With DFT-r2SCAN, we obtain for Ni3OsO6 [R3] a net magnetic moment of 0.00 μB/atom.